{"compound": "Si(111), with one H on each top Si atom, then modified (added HCl: 2.6 per nm²)", "system": "recoil ejection of Si from the surface, kick along the outward normal to the Si atom and not to its ligands, which has 1 Si-Si and 3 Si-Cl bonds to the surface or its ligands and lies 0.82 Å below the highest atom, 1.15 nm² cell at 0 K", "method": "r²SCAN molecular dynamics", "remark": "this method missed its lab check on differences between elements' cohesive energies; may be off, as the trajectory didn't conserve energy well", "E_th (Si ejected as SiCl3) [eV]": 4.61}
{"compound": "MgO", "space_group": "Fm-3m", "system": "recoiling O atom, bonded to 6 Mg, 184-atom cell at 0 K, kicked about 3° off [211], 33° from pointing at a bonded neighbour, on a line that passes 1.1 Å from the Mg atom 1.8 Å ahead, one trajectory after a recoil of 42.8 eV", "method": "r²SCAN molecular dynamics", "number of magnesium vacancies remaining": 0.00, "number of oxygen vacancies remaining": 1, "number of displaced atoms remaining (interstitial, off-site or antisite)": 2, "number of replacement atoms (excluding antisites)": 0.00, "final PKA displacement [angstrom]": 3.1}
{"compound": "gaseous RhH(O)(CO)3", "method": "ωB97X-D3(BJ)", "remark": "a species has a lower, rearranged form", "μ [D]": 3.86}
{"compound": "a-Ga2O3", "system": "O atom (bonded to 3 Ga; 2.48 Å from the defect) at an O vacancy holding one H (charge +1; as H on metal; the missing O was bonded to 3 Ga; nearest metals Ga at 1.9 Å, Ga at 2.1 Å, Ga at 2.1 Å, Ga at 3.0 Å and Ga at 3.2 Å)", "method": "LAK on r²SCAN geometries", "remark": "such values missed their lab check; a learned potential made the glass", "NQCC C_Q for ¹⁷O [MHz]": 4.22}
{"compound": "Si2Cl6 adsorbed on Ni/Si-terminated NiSi(111) precovered with 2.6 PF3 per nm²", "system": "1.16 nm² cell", "method": "optB88-vdW//rev-vdW-DF2", "remark": "the same calculation in rev-vdW-DF2 missed its lab check on clean surfaces", "adsorption energy E_ads (negative = bound) [eV]": -0.67, "shift in adsorption energy vs. the clean surface (positive if weaker) [eV]": 0.03}
{"compound": "Al:MgZnO2 (Pmc2₁) at [Al] = 6.6×10²⁰ cm⁻³, i.e. 3.12% of the Zn sites", "system": "ordered alloy, periodically repeated neutral dopants, lattice constants fixed at the undoped r2SCAN values, no SOC", "method": "LAK on r²SCAN geometries", "remark": "not checked against measurements", "shift of the lowest VBM sublevel (doped − undoped) [eV]": -0.065, "weight of the lowest split VBM level in the spectral function [%]": 30, "doping-induced shift of the second-lowest VBM-derived level [eV]": 0.038, "spectral weight of the second-lowest VBM-derived level [%]": 58}
{"compound": "α-cristobalite SiO2(101) with 4.9 single silanols per nm²", "system": "band of the symmetric C-H stretch of CH3 bonded to C (3 modes per cell) at the reacting site after the step O-H* + Hf(OEt)4 → O-Hf(OEt)3* + EtOH, 1.6 nm² cell", "method": "DFT (PBEsol)", "remark": "such values missed their lab check in r2SCAN+rVV10; the product may have lower forms", "intensity-weighted mean harmonic frequency [cm⁻¹]": 2950}
{"compound": "ZB AlN containing 8.33% beryllium and 8.33% silicon (cation basis)", "system": "zero stress, one Al40Be4Si4N48 special quasirandom structure (SQS)", "method": "HSE06 on r²SCAN+rVV10 geometries", "remark": "not checked against measurements", "energy relative to the wurtzite phase [meV per formula unit]": 22.3}
{"compound": "an As dangling bond (backed by two Ga and one As) near the interface of Al2O3 on As-terminated GaAs(001)", "system": "1.2 Å into the GaAs from interface 1, the upper As-terminated (001) face of GaAs against Al2O3, total charge 0, reaction: among the atoms of As• + HCl, a step that breaks Cl-H and forms As-H", "method": "RPBE + transition-state theory with a kT/h prefactor", "remark": "one path at one site in one model; a more direct path may be much lower; not checked against measurements", "common logarithm of the zero-point-corrected back-reaction rate in s⁻¹ at 125 °C": -6.5, "common logarithm of the zero-point-corrected back-reaction rate in s⁻¹ at 400 °C": 1.7}
{"compound": "non-crystalline In-Zn oxide of metal composition In:Zn = 2:1", "system": "O atom (bonded to 2 In and 2 Zn at 2.00 to 2.23 Å), sample 3, generated by quenching, no defect introduced", "method": "HSE06 on r²SCAN geometries", "remark": "such values missed their lab check; a learned potential made the glass; the sign means little, as η is near 1", "NQCC C_Q for ¹⁷O [MHz]": -1.29}
{"compound": "Si2N2O", "space_group": "Cmc21", "system": "Ti on Si's site, net spin 0 μB at charge 0 and 1 μB at charge -1", "method": "HISS", "remark": "such values missed their lab check", "vertical optical emission energy, conduction band to defect, charge 0 before capture [eV]": 1.88, "Franck-Condon photoionization energy for electron release from charge -1 [eV]": 3.98, "vertical optical emission energy, defect to valence band, charge -1 before capture [eV]": 3.45, "vertical absorption energy for exciting a valence band electron to the defect at charge 0 [eV]": 5.55}
{"compound": "cubic Y2O3", "space_group": "Ia-3", "system": "Cl substitutional on O, charge -1, spin 1, about C1 symmetry, nucleus: Y with 5 O at 2.18 to 2.45 Å and 1 Cl at 2.66 Å, with the most spin", "method": "r²SCAN on HSE06 geometries", "site spin magnetisation (Voronoi-cell integration) [electrons]": 0.267}
{"compound": "out-diffusion of oxygen at the (100) face of tungsten", "system": "O areal density 1.2 nm⁻², from the energetically preferred site 2.15–4.3 Å below the surface to that in the top 2.15 Å", "method": "RPBE + harmonic transition-state theory on rescaled rev-vdW-DF2 geometries and vibrations", "remark": "the same calculation in rev-vdW-DF2 missed its lab check", "log10 of the rate coefficient in 1/s at 200 °C": 12.0, "log10 of the rate coefficient in 1/s at 300 °C": 12.1, "log10 of the rate coefficient in 1/s at 400 °C": 12.3}
{"compound": "bare RuAl(110)", "system": "ordered monolayer of the carboxylic acid C12H24O3 (R-COOH → RCOO* + ½ H2, R = 11-hydroxyundecyl)", "method": "BEEF-vdW on rev-vdW-DF2 geometries", "remark": "this kind of calculation missed its lab check; r2SCAN+rVV10's magnetism here may be an artefact", "packing density with the lowest energy per molecule among 3.19, 3.99 and 5.32 [molecules/nm²]": 5.32}
{"compound": "bare p(2×2) reconstruction of Ge(100), dimers buckled", "system": "reaction Si2Cl6 → SiCl3* + SiCl3* (dissociative adsorption; SiCl3 = trichlorosilyl), lateral cell area of 1.28 nm²", "method": "r²SCAN+rVV10", "shorter of the two new Si-Ge bond distances in the product [angstrom]": 2.37, "larger of the two new silicon–germanium bond lengths in the product structure [angstrom]": 2.37}
{"compound": "atomic H adsorbed on Si-terminated CoSi2(111) precovered with 6.1 H per nm²", "system": "1.49 nm² cell", "method": "r²SCAN+rVV10//rev-vdW-DF2", "remark": "the same calculation in rev-vdW-DF2 missed its lab check on clean surfaces; the clean surface's cell may differ in width", "shift in adsorption energy vs. the clean surface (positive if weaker) [eV]": 0.18}